Calculated properties

At the r2SCAN shifted to the HSE06 gap level, KNa₂ZrF₈ in P2/m, No. 10 shows a refractive index in the long-wavelength limit of 1.44, a high-frequency dielectric constant of 2.06, a refractive index at a wavelength of 589 nm of 1.46, a long-wavelength refractive-index anisotropy of 0.156, a birefringence at a wavelength of 589 nm of 0.193 and an Abbe number of 28.
According to r2SCAN+U+rVV10 shifted to the HSE06 gap, K₂MoOCl₅ in I4mm, No. 107 has a refractive index in the long-wavelength limit of 1.87, a high-frequency dielectric constant of 3.50, a refractive index at a wavelength of 589 nm of 1.94, a long-wavelength refractive-index anisotropy of 0.048, a birefringence at a wavelength of 589 nm of 0.060 and an Abbe number of 14.
According to r2SCAN+rVV10 shifted to the HSE06 gap, C₁₂H₁₉NOZn in P1̄, No. 2 has a refractive index in the long-wavelength limit of 1.68, a high-frequency dielectric constant of 2.84, a refractive index at a wavelength of 589 nm of 1.72, a long-wavelength refractive-index anisotropy of 0.173, a birefringence at a wavelength of 589 nm of 0.195 and an Abbe number of 30.
According to r2SCAN shifted to the HSE06 gap, PdTeO₄ in C2/c, No. 15 has a refractive index in the long-wavelength limit of 2.16, a high-frequency dielectric constant of 4.65, a refractive index at a wavelength of 589 nm of 2.34, a long-wavelength refractive-index anisotropy of 0.182, a birefringence at a wavelength of 589 nm of 0.249 and a photon energy at which the direct absorption coefficient reaches 1 μm⁻¹ of 2.49 eV.
At the r2SCAN shifted to the HSE06 gap level, Li₇NbO₆ in R3, No. 146 shows a refractive index in the long-wavelength limit of 1.84, a high-frequency dielectric constant of 3.40, a refractive index at a wavelength of 589 nm of 1.88, a long-wavelength refractive-index anisotropy of 0.040, a birefringence at a wavelength of 589 nm of 0.046 and an Abbe number of 32.
According to r2SCAN+rVV10 shifted to the HSE06 gap, C13H16N2O6S in P1 has a refractive index in the long-wavelength limit of 1.71, a high-frequency dielectric constant of 2.91, a refractive index at a wavelength of 589 nm of 1.74, a long-wavelength refractive-index anisotropy of 0.213, a birefringence at a wavelength of 589 nm of 0.244 and an Abbe number of 26.
According to r2SCAN+rVV10 shifted to the HSE06 gap, Rb2ScInBr6 in R-3 has a refractive index in the long-wavelength limit of 1.92, a high-frequency dielectric constant of 3.68, a refractive index at a wavelength of 589 nm of 2.01, a long-wavelength refractive-index anisotropy of 0.043, a birefringence at a wavelength of 589 nm of 0.048 and an Abbe number of 12.
According to r2SCAN+rVV10 shifted to the HSE06 gap, Ba3GaAs3 in Pnma has a refractive index in the long-wavelength limit of 3.15, a high-frequency dielectric constant of 9.91, a refractive index at a wavelength of 589 nm of 3.71, a long-wavelength refractive-index anisotropy of 0.219, a birefringence at a wavelength of 589 nm of 0.386 and a photon energy at which the direct absorption coefficient reaches 1 μm⁻¹ of 1.11 eV.
According to r2SCAN shifted to the HSE06 gap with spin–orbit coupling, Ba₄BiTe₂Cl in I4/mmm, No. 139 has a refractive index in the long-wavelength limit of 2.64, a high-frequency dielectric constant of 6.96, a refractive index at a wavelength of 589 nm of 2.73, a long-wavelength refractive-index anisotropy of 0.164, a birefringence at a wavelength of 589 nm of 0.161 and a photon energy at which the direct absorption coefficient reaches 1 μm⁻¹ of 0.74 eV.
According to r2SCAN+rVV10 shifted to the HSE06 gap, Mn₂Ga₂S₅ in P3̄m1, No. 164 has a refractive index in the long-wavelength limit of 2.53, a high-frequency dielectric constant of 6.41, a refractive index at a wavelength of 589 nm of 2.75, a long-wavelength refractive-index anisotropy of 0.131, a birefringence at a wavelength of 589 nm of 0.227 and a photon energy at which the direct absorption coefficient reaches 1 μm⁻¹ of 2.23 eV.
According to r2SCAN shifted to the HSE06 gap, K₃Tl(SO₄)₂ in P3̄m1, No. 164 has a refractive index in the long-wavelength limit of 1.62, a high-frequency dielectric constant of 2.62, a refractive index at a wavelength of 589 nm of 1.64, a long-wavelength refractive-index anisotropy of 0.023, a birefringence at a wavelength of 589 nm of 0.024 and an Abbe number of 46.
At the r2SCAN shifted to the HSE06 gap level, KPaWO6 in Imma shows a refractive index in the long-wavelength limit of 2.01, a high-frequency dielectric constant of 4.03, a refractive index at a wavelength of 589 nm of 2.08, a long-wavelength refractive-index anisotropy of 0.010, a birefringence at a wavelength of 589 nm of 0.008 and an Abbe number of 18.
According to r2SCAN shifted to the HSE06 gap, Na3TaS4 in Fdd2 has a refractive index in the long-wavelength limit of 2.11, a high-frequency dielectric constant of 4.47, a refractive index at a wavelength of 589 nm of 2.23, a long-wavelength refractive-index anisotropy of 0.021, a birefringence at a wavelength of 589 nm of 0.026 and an Abbe number of 13.
At the r2SCAN+U shifted to the HSE06 gap level, Li₃Ti₂V₂O₈ in C2/m, No. 12 shows a refractive index in the long-wavelength limit of 2.52, a high-frequency dielectric constant of 6.37, a refractive index at a wavelength of 589 nm of 2.53, a long-wavelength refractive-index anisotropy of 0.434, a birefringence at a wavelength of 589 nm of 0.208 and a photon energy at which the direct absorption coefficient reaches 1 μm⁻¹ of 1.26 eV.
According to r2SCAN shifted to the HSE06 gap, Cu₅Sc₅O₁₃ in P1, No. 1 has a refractive index in the long-wavelength limit of 2.99, a high-frequency dielectric constant of 8.95, a refractive index at a wavelength of 589 nm of 2.26, a long-wavelength refractive-index anisotropy of 0.701, a birefringence at a wavelength of 589 nm of 0.525 and a photon energy at which the direct absorption coefficient reaches 1 μm⁻¹ of 0.89 eV.
According to r2SCAN+rVV10 shifted to the HSE06 gap, C9H16B10O in P-1 has a refractive index in the long-wavelength limit of 1.81, a high-frequency dielectric constant of 3.26, a refractive index at a wavelength of 589 nm of 1.84, a long-wavelength refractive-index anisotropy of 0.181, a birefringence at a wavelength of 589 nm of 0.204 and an Abbe number of 31.